Crystal & Space group & Case & Method & Remark & Result \\
\hline
La$_{2}$In$_{2}$Ge$_{2}$O & I4/mmm, tetragonal & in the La$_{2}$Y$_{2}$Ge$_{2}$O lattice & PBEsol & - & mean nearest-neighbour distance 2.610 Å; average of the 2 shortest interatomic distances from the In site 2.263 Å \\
Cu$_{3}$TaS$_{3}$Te & R3m, rhombohedral & uniaxial strain ε = -1% along [1-100] & B3LYP & - & calculated energy band gap 2.9 eV \\
orthorhombic dichromium boride & - & - & r2SCAN+rVV10 & - & density of states N(E) averaged over approximately E$_{F}$ ± 0.4 eV 0.752 states/eV per atom \\
Sc$_{2}$VAsO$_{8}$ & Amm2, orthorhombic & biaxial ε$_{∥}$ = +2.25%, (001) plane & HSE06 & doubtful: two programs disagree under PBEsol & ΔE vs. the undeformed cell 7.343 meV per atom \\